## RbNdS2 [R-3m, rhombohedral]
r²SCAN+rVV10 results
E_f: -2.13 eV/atom